First-principles data

- splitting of chemisorbed CH3I into adsorbed CH3 and an iodine adatom on Al-terminated NiAl(100): rev-vdW-DF2 stretched C-I bond length in the TS geometry (bond breaking) 2.61 Å, abs(ν_imag) at the TS, rigid slab 265 cm⁻¹, Bader charge on the adsorbate in the transition state (net) -0.63 e, change in forward activation energy on including zero-point energy -0.06 eV
- the reaction CH2CH2I* → C2H4* + I* on Pt(111): rev-vdW-DF2 stretched C-I bond length in the TS geometry (bond breaking) 2.59 Å, abs(ν_imag) at the TS, rigid slab 143 cm⁻¹, Bader charge on the adsorbate in the transition state (net) 0.32 e, change in forward activation energy on including zero-point energy -0.04 eV